{"compound": "orthorhombic Hf0.5Zr0.5O2 sandwiched between W(001) electrodes with 6.0 additional O atoms/nm²", "system": "model's 2 O atoms bonded to one Hf and one W in the orthorhombic Hf0.5Zr0.5O2 in a stack", "method": "PBEsol on r²SCAN geometries", "remark": "atoms' shifts narrowly missed their lab check; one small model of the interface; the stack has a lower, rebuilt form; the shift's zero is unsure by a few tenths of an eV", "mean initial-state O 1s binding-energy shift (relative to the mean line 3 to 5.5 Å from the metal in the orthorhombic Hf0.5Zr0.5O2) [eV]": -0.08, "lowest initial-state O 1s binding-energy shift (relative to the mean line 3 to 5.5 Å from the metal in the orthorhombic Hf0.5Zr0.5O2) [eV]": -0.20, "highest initial-state O 1s binding-energy shift (relative to the mean line 3 to 5.5 Å from the metal in the orthorhombic Hf0.5Zr0.5O2) [eV]": 0.03}
{"compound": "gas-phase reaction Zr(MeCp)2Me(OMe) + H2O → Zr(MeCp)Me(OH)(OMe) + MeCpH", "method": "transition-state theory on CCSD(T)//PBE0-D3(BJ)", "remark": "not checked against measurements; the barrier from the reactants' complex may be much higher", "log10 of the rate per molecule in s⁻¹ under 100 Pa of the co-reactant (200 °C)": -8.4, "log10 of the rate per molecule in s⁻¹ under 100 Pa of the co-reactant (300 °C)": -6.5, "log10 of the rate per molecule in s⁻¹ under 100 Pa of the co-reactant (400 °C)": -5.2}
{"compound": "HfSiO4", "space_group": "I41/amd", "system": "vacancy of Hf, charge -3, spin 1/2, about Cs symmetry, nucleus: O with 1 Si at 1.61 Å and 2 Hf at 2.13 to 2.30 Å, 2.74 Å from the atom with the most spin, mean of 2 alike", "method": "HSE06", "remark": "this charge is never the stable one; the sign means little, as η is near 1", "quadrupole coupling eQVzz/h of ¹⁷O [MHz]": -2.87, "field-gradient asymmetry η": 0.93}
{"compound": "cation–anion codoped Pca2₁ HfO2 (Nb on 12.5% of cation sites, N on 6.25% of anion sites)", "system": "fully relaxed, one Hf28Nb4O60N4 SQS, lowest unconstrained polarization switching pathway found for 32 f.u.", "method": "HSE06 on r²SCAN+rVV10 geometries", "remark": "not checked against measurements", "switching barrier [meV per formula unit]": 69.2}
{"compound": "Ta,N-codoped monoclinic HfO2 (P21/c) with Ta on 12.5% of cation sites and N on 6.25% of anion sites", "system": "unstressed, disorder represented by a single Hf28Ta4O60N4 quasirandom cell", "method": "r²SCAN+rVV10", "density [g/cm³]": 10.280, "effective polar phonon frequency [cm-1]": 348}
{"compound": "gas-phase dissociation MoOCl(NEtMe) → MoO(NEtMe) + Cl", "method": "PBE0-D3(BJ)//ωB97X-D3(BJ)", "remark": "not checked against measurements; a ground state's spin is unsure", "bond dissociation energy at 0 K [eV]": 4.41}
{"compound": "gas-phase dissociative ionization e⁻ + InMe2(OtBu) → InMe2⁺ + OtBu + 2 e⁻", "method": "ωB97M-V//ωB97X-D3(BJ)", "remark": "not checked against measurements", "thermochemical threshold energy at 0 K [eV]": 9.30}
{"compound": "bare TiN(100)", "system": "reaction [C2H6N]* + Ru(PhEt)(Et-chd) → [C2H6N]Ru(PhEt)* + Et-chd (Ru(PhEt)(Et-chd) = (1-ethyl-1,4-cyclohexadiene)(ethylbenzene)ruthenium) at a full inhibitor layer of bis(dimethylamino)dimethylsilane (bound by SiMe2(NMe2)2 → SiC4H12N* + C2H6N*; 1.1 per nm²), less one molecule per cell,, 1.78 nm² cell", "method": "rev-vdW-DF2//r²SCAN+rVV10", "remark": "not checked against measurements; from a constrained structure, not a true saddle; its electronic state is in doubt", "transition-state energy (relative to the separated reactants) [eV]": 2.69, "activation barrier (from the adsorbed state) [eV]": 3.67}
{"compound": "amorphous Ga-Zn mixed oxide with a molar Ga-to-Zn ratio of 1:5", "system": "Zn atom (neighbours O at 1.97, 1.99, 2.02, 2.13 and 2.25 Å; nearest metal Zn at 2.94 Å; 4.89 Å from the defect) at interstitial H (charge 0; as H on metal; nearest metals Zn at 1.7 Å, Zn at 1.8 Å, Zn at 3.0 Å, Zn at 3.1 Å and Zn at 3.3 Å)", "method": "HSE06 on r²SCAN geometries", "remark": "a learned potential made the glass; the isotropic part lacks core polarization; this form is never the stable one in HSE06", "isotropic ⁶⁷Zn hyperfine coupling [MHz]": -8.0, "principal ⁶⁷Zn hyperfine value (smallest in size) [MHz]": -5.9, "principal ⁶⁷Zn hyperfine value (middle in size) [MHz]": -8.7, "principal ⁶⁷Zn hyperfine value (largest in size) [MHz]": -9.3}
{"compound": "Mo (110), bare", "system": "full inhibitor layer of butanoic acid (bound by nPrCOOH → C4H7O* + O* + ½ H2), lateral cell area 1.54 nm², 3.9 molecules per square nanometre", "method": "r²SCAN+rVV10", "remark": "the first product reacted further", "diameter of the widest opening once the most weakly held molecule is removed [Å]": 2.4, "fraction of the surface covered by the molecules' van der Waals spheres": 0.97, "diameter of the widest opening [Å]": 0.7, "mean height of the molecules' top atoms above the surface [Å]": 5.7}
{"compound": "Si (silicon)", "space_group": "No. 227", "system": "intrinsic Frank partial, Burgers vector 1/3⟨111⟩, line along ⟨110⟩, fault plane (111), core structure: 5/7 ring, with every atom fourfold, dipole array with cores 16 Å apart", "method": "dielectric-dependent r²SCAN hybrid on r²SCAN geometries", "remark": "the same calculation in HSE06 missed its lab check", "highest filled level above the bulk valence band (with a bulk gap of 1.14 eV) [eV]": 0.16, "lowest empty level above the bulk valence band (with a bulk gap of 1.14 eV) [eV]": 0.90}
{"compound": "amorphous SiOₓ with x = 1.5 (modelled as Si44O66)", "system": "one H2O molecule, at one cell's bottleneck, in a ring of 8 Si and 6 O atoms, centred 2.11 Å from the nearest atom of the undisturbed glass, closest contact H to O 1.64 Å", "method": "r²SCAN on r²SCAN+rVV10 geometries", "remark": "not checked against measurements; the glass is a bond-switching model", "barrier to permeation (highest point of the easiest path through the glass, relative to the free gas) [eV]": 0.65, "barrier to diffusion (highest point of the easiest path through the glass, relative to the lowest site) [eV]": 1.11}
{"compound": "Ti2CN", "space_group": "No. 141", "system": "Ru substituting for Ti (Ru(Ti)), atomically ordered alloy", "method": "optB86b-vdW on r²SCAN geometries", "remark": "not checked against measurements", "solution energy (against bulk Ru and bulk Ti) [eV]": 4.10}
{"compound": "gas-phase dissociation Mo(NtBu)Cl⁻ → MoCl + NtBu⁻", "method": "ωB97M-V//ωB97X-D3(BJ)", "remark": "not checked against measurements", "dissociation energy at 0 K [eV]": 5.59}
{"compound": "C", "space_group": "Fd-3m", "system": "F on C's site, charge +2, 1 unpaired electron", "method": "HSE06", "remark": "from a small supercell, whose images affect the defect strongly", "on-site force constant of F (softest direction) [eV/Å²]": 7.6, "on-site force constant of F (intermediate direction) [eV/Å²]": 8.6, "on-site force constant of F (stiffest direction) [eV/Å²]": 15.3}
{"compound": "gas-phase electron-impact dissociative ionization SiH2(NH2)2 + e⁻ → NH2⁺ + SiH2(NH2) + 2e⁻", "method": "CCSD(T)//ωB97X-D3(BJ)", "remark": "not checked against measurements", "thermochemical threshold energy at 0 K [eV]": 15.69}
{"compound": "alpha-quartz silicon dioxide", "system": "Pd substituting for Si (Pd(Si)), N↑ − N↓ equivalent to 2 μB at q = 0 and 1 μB at q = -1, higher-lying local minimum at q = 0", "method": "r2SCAN", "remark": "a lower state was found; such values missed their lab check", "relaxation energy (charge 0, from the geometry of charge -1) [eV]": 0.90, "Huang Rhys factor (charge 0, from the geometry of charge -1)": 37, "effective phonon energy (charge 0, along the 0/-1 configuration coordinate) [meV]": 16, "relaxation energy (charge -1, from the geometry of charge 0) [eV]": 0.98, "Huang Rhys factor (charge -1, from the geometry of charge 0)": 36, "effective phonon energy (charge -1, along the 0/-1 configuration coordinate) [meV]": 19}
{"compound": "sixth transition state in the aqueous cleavage of the Si-N bond of Si(NH2)2F-NHSiH3 (a cluster model of silicon nitride) by H3PO4 with H3O⁺", "system": "3 further explicit waters, etchant at 1 mol/L, its parts already together, associative path; at this point: Si-N breaks", "method": "ωB97M-V/SMD//B3LYP-D4", "Si-N Wiberg bond order (bond to the leaving group)": 0.04, "intrinsic atomic orbital charge on the central Si [e]": 1.90, "intrinsic atomic orbital charge on the leaving N [e]": -1.02}
{"compound": "an isolated pair of neutral Kr and Ir atoms", "system": "lowest electronic state found, head-on collision, by centre-of-mass energy", "method": "scalar-relativistic MP2", "remark": "not checked against measurements", "distance of closest approach (at 300 eV) [Å]": 0.941, "distance of closest approach (at 1000 eV) [Å]": 0.696, "distance of closest approach (at 3000 eV) [Å]": 0.512}
{"compound": "bimolecular gas-phase exchange TaF5 + Si2H6 → TaHF4 + SiH3SiH2F", "method": "PW6B95-D3(BJ)//ωB97X-D3(BJ)", "remark": "not checked against measurements", "reaction enthalpy at 298 K [kJ/mol]": 53.9}
{"compound": "zinc blende GaN with Zn on 25% of the cation sites and Si on 25% of the cation sites", "system": "stress-free, one quasi-random Ga24Zn12Si12N48 cell", "method": "HSE06 on r²SCAN+rVV10 geometries", "remark": "not checked against measurements", "energy relative to the wurtzite phase [meV per formula unit]": 5.1}
{"compound": "amorphous In-Zn mixed oxide with a molar In-to-Zn ratio of 1:1", "system": "In atom (bonded to 5 O; to 6 O without the defect; 2.51 Å from the defect) at an O vacancy (charge 0; the missing O was bonded to 3 In and 1 Zn; nearest metals Zn at 1.8 Å, In at 2.0 Å, In at 2.5 Å, In at 2.7 Å and Zn at 2.8 Å)", "method": "LAK on r²SCAN geometries", "remark": "such values missed their lab check, which had only other elements; a learned potential made the glass; the sign means little, as η is near 1", "quadrupole coupling C_Q of ¹¹⁵In [MHz]": -158}
{"compound": "Fd-3m germanium host with antimony impurities at 3.12% occupancy of the Ge site (1.4×10²¹ cm⁻³)", "system": "non-SOC calculation, ordered array of neutral impurities, host at its undoped r2SCAN lattice constants, conduction band edge defined at L", "method": "HSE06 on r²SCAN geometries", "remark": "this method missed its lab check", "rise of the absorption edge (undoped host with as many electrons in rigid bands) [eV]": 0.596, "optical effective mass (undoped host with as many electrons in rigid bands) [m_e]": 0.203, "unscreened plasma energy (undoped host with as many electrons in rigid bands) [eV]": 3.05}
{"compound": "bare NiSi(010), in the setting Pnma, whose b is the shortest axis", "system": "surface Si atom (bonded to 4 Ni and Si, and to Si of the adsorbate; 0.1 Å above the adsorbate-free surface's top heavy atom; one of 2 alike) beside reacted SiH3 (split into SiH2 (on Ni and Si) and H (on Si)), coverage 0.89 per nm²", "method": "PBEsol ΔSCF on r²SCAN+rVV10 geometries", "remark": "its lab check passed, but had no case like this; the thin slab distorts; the surface is metastable, as it has a lower form; other products may be lower", "core-level Si 2p3/2 binding energy (from the Fermi level, calibrated to one measured line) [eV]": 99.22, "core-level Si 2p3/2 binding-energy shift (relative to the substrate's own line) [eV]": -0.54}